| formula | space group | functional | bulk modulus [GPa] |
|---|---|---|---|
| TaCrNiB2 | Imm2 | r²SCAN | 275 |